Q: What does DD-r²SCANH give for PbCsBr$_3$ (I4/mcm, no. 140)?
A: The calculated direct gap E$_g$,dir is 3.290 eV.